Calculated properties

1. initially adsorbate-free p(2×2) asymmetric-dimer Si(100) slab with F added at an areal density of 13.5 nm⁻², one impact of a neutral 25 eV Ne atom, θ_i = 0°, aimed at a spot 0.1 Å from the highest-lying Si atom, trajectory line 1.30 Å from F lying 0.8 Å above the top and 1.50 Å from F lying 0.6 Å above the top, T = 0 K, depth counted down from the host's highest atom, negative above it: r²SCAN molecular dynamics (remark: one trajectory, not a mean) slab kinetic energy at 235.8 fs 7.47 eV